interstitial N in the subsurface of Al-terminated NiAl(100), N: 1.5 at./nm², strongest-binding site ≤ 2.15 Å deep by rev-vdW-DF2 → N height above the topmost atoms of the clean surface -1.60 Å, N–Al nearest-neighbour distance 1.91 Å, N–Ni nearest-neighbour distance 1.98 Å, partial charge on N from Bader analysis -2.19 e
the aqueous equilibrium [Ge(OH)4] + C4H6O5 ⇌ [Ge(C4H5O5)(OH)3] + H2O, ligand, in any protonation state: L-malate by DLPNO-CCSD(T)/CBS//B3LYP-D4 plus ωB97M-V/SMD solvation with no outer waters (remark: not checked against measurements, and ωB97M-V/SMD's mean absolute error on binding constants is 9.3 log units) → log K value for the reaction at 25 °C -3.5
initially bare GaAs(110) surface at HCl coverage of 8.9 nm⁻², removal of one surface atom as GaCl3(g), 1.35 nm^2 surface supercell by r²SCAN+rVV10 (remark: not checked against measurements; a rebuilt layer, which a real surface needn't reach; an upper bound) → energy required for removal at the least strongly held site found, any ligands being taken from the surface 0.99 eV
gas-phase protolysis Rh(EtCp)(chd) + HCl → Rh(chd)Cl + EtCpH, EtCpH: 1-ethylcyclopentadiene, chd: 1,3-cyclohexadiene by transition-state theory with Eckart tunneling on ωB97M-V//ωB97X-D3(BJ) (remark: this method missed its lab check on rates) → log10 of the per-collision reaction probability at 100 °C in the high-pressure limit -16.8, log10 of the per-collision reaction probability at 200 °C in the high-pressure limit -14.2, log10 of the per-collision reaction probability at 300 °C in the high-pressure limit -12.4, log10 of the per-collision reaction probability at 400 °C in the high-pressure limit -11.2
a single Os adatom on Al(111) by DFT-PBEsol (remark: the same calculation in r2SCAN+rVV10 missed its lab check on metal adatoms; it's partly embedded in the top layer) → adatom binding energy relative to the free atom (negative = bound) -7.083 eV
stibnite Sb2S3 (#62), potassium atom occupying an antimony lattice site (K(Sb)), at the 4c position, 6 × S at ⟨d⟩ = 2.84 Å, Δμ = 0 for every species exchanged, relative to its elemental phase by r²SCAN+rVV10 with HSE06 band edges (remark: not checked against measurements) → defect formation energy E^f for a mid-gap Fermi level -1.75 eV, thermodynamically stable charge state at EF = E_VBM + Eg/2 -2 e
monoclinic Ga2O3, beryllium atom occupying a gallium lattice site (Be(Ga)), at the Ga site with 4 O neighbors (average distance 1.84 Å), spin moment 1 μB in the 0 charge state and 0 μB in the -1 charge state by DD-r²SCAN (remark: the carrier changes its orbital on the way; the host also self-traps holes; from an extrapolated curve; such barriers missed their lab check, and real ones can be far lower) → height of the crossing point above the initial-state minimum in the configuration coordinate diagram, hole capture at q = -1 0.03 eV
amorphous In-Zn oxide (In:Zn = 5:1), O atom (bonded to 3 In and 1 Zn; 3.91 Å from the defect) at an O vacancy (charge +2; the missing O was bonded to 4 In; nearest metals In at 2.3 Å, In at 2.7 Å, In at 2.7 Å, In at 2.9 Å and In at 3.5 Å) by HSE06 on r²SCAN geometries (remark: such values missed their lab check; a learned potential made the glass; includes a lasting rearrangement of the glass) → nuclear quadrupole coupling constant C_Q of ¹⁷O 2.57 MHz
the reaction Rh(cod)(Cp)* → Rh(cyclo[CH2CH2CHCHCH2CHCHCH])(Cp)* + H* on Rh(211) precovered with 7.3 CO per nm², 1.78 nm² cell, cod: 1,5-cyclooctadiene by optB88-vdW//rev-vdW-DF2 (remark: the same calculation in rev-vdW-DF2 missed its lab check on clean surfaces' barriers; the barrier may be far too high, as the path may not begin at the reactant's lowest pose) → transition-state energy referenced to the vapor-phase reactant -0.92 eV, change in apparent activation energy relative to the clean surface, both measured from the gas phase 1.64 eV
clean rutile SnO2(110) slab, ordered monolayer of the sulfonic acid C8H18O3S (R-SO3H → RSO3* + H*, R = octyl, H* on a surface anion) by r²SCAN+rVV10 on rev-vdW-DF2 geometries (remark: not checked against measurements; sensitive to the slab's thickness; a small difference, which magnifies errors; at one density or more, not every molecule is bonded to the surface) → ΔE per added molecule (3.11 → 4.66 molecules/nm², ΔE < 0 favorable) -1.8 eV
4H-SiC (#186), complex formed by a silicon antisite on the carbon site and a titanium atom occupying a silicon lattice site (Si(C)–Ti(Si)), lowest formation energy configuration for each q by DFT-HSE06 (remark: not checked against measurements) → Ω_rel for q = +1 with EF at the valence-band maximum 17.7 Å^3, relaxation volume ΔV_rel of the +1 charge state, Fermi energy at the conduction band edge 18.1 Å^3, linear strain dependence of the formation energy under in-plane biaxial tension on (001), defect charge +1, Fermi level pinned at the valence band edge -712 meV/%, slope of defect formation energy vs. tensile strain, uniaxial stress along [100], charge +1, Fermi level at the valence band edge -281 meV/%
GaAl3P4 (P-43m), Ta on Al's site, an ordered alloy by r²SCAN with HSE06 band edges → most positive stable charge 2 e, minimum stable charge state 0.00 e